First-principles data

When the reaction [C3H8Si]H* + RuO4 → [C3H8Si]ORuO2(OH)* at a full inhibitor layer of (dimethylamino)trimethylsilane (bound by SiMe3(NMe2) + H* → SiC3H9* + C2H7N; 2.8 per nm²), less one molecule per cell, on non-crystalline SiO2 with 4.1 surface OH groups per square nanometer (1.45 nm² cell) is calculated with r2SCAN+rVV10 (remark: not checked against measurements; one patch of a glass that a learned potential made; the slab has a lower form), the transition-state energy referenced to the reactants at infinite separation is 0.86 eV, the activation energy from the adsorbed state is 1.35 eV and the reaction energy from the separated reactants to the adsorbed products is -0.77 eV.